MnVK2F6 (No. 225) by DFT (PBEsol) → bulk modulus 74 GPa
chalcopyrite FeAgSe2 (No. 122) by r2SCAN meta-GGA → E_form -0.32 eV per atom
Zn4FeMn (No. 123) by SevenNet-l3i5 (machine-learned potential) → E_form 0.01 eV per atom
ZrMo2CN2 (No. 156) by RPA@r2SCAN → E_form -0.54 eV per atom
Al3Ga4P3Sb4 (No. 160) by PET-OMAD-S (machine-learned potential) → minimum optical phonon frequency ω_min at the Γ point (imaginary modes negative) 29.67 cm^-1
AlIn3P2 (No. 72), lattice parameters set to Na3AlP2 values by r2SCAN meta-GGA → average DOS within approximately ±0.4 eV of the Fermi level 0.346 states/eV per atom
LiRhSe2 (R-3m) by HSE06 hybrid DFT → minimum optical phonon frequency ω_min at the Γ point (imaginary modes negative) 99.24 cm^-1
TiHfC2 (No. 59) by PET-OMAD-S (machine-learned potential) → minimum optical phonon frequency ω_min at the Γ point (imaginary modes negative) 141.4 cm^-1
CuAuRb2Se2 (No. 12), -2% [001] uniaxial strain by HISS → calculated smallest valence-to-conduction band gap at the same k-point 2.610 eV
ZnCd3Mg2Se6 (No. 21) by DD-RSH-CAM → calculated bandgap 2.85 eV
As2SSe2 (C2/m) by DFT-LDA → E_form -0.15 eV per atom
NiPdF6 (No. 148), shear strain of +0.75% between the [0001] and [11-20] directions by MACE-MPA-0 (machine-learned potential) → strain energy per atom 0.112 meV/atom, shear component of the stress tensor 0.368 GPa
Pd3PtNb2 (No. 25) by PET-OMAD-S (machine-learned potential) → bulk modulus 212 GPa
PbNb2O6 (C2/m) by HSEsol → bulk modulus 103 GPa
Al3Au5 (No. 123) by MS-B86bl → average volume per atom 16.2 Å3/atom
W2CaBaO8 (No. 119) by r2SCAN+rVV10 → CBM effective mass 1.07 m₀